Calculated properties

Calculations on LiTaW2B6 (P-1) with GGA-PBE yield a ΔHf of -0.46 eV per atom.
With GGA-PBE, we obtain for GaSi2Se (P-3m1) a calculated bandgap of 1.12 eV.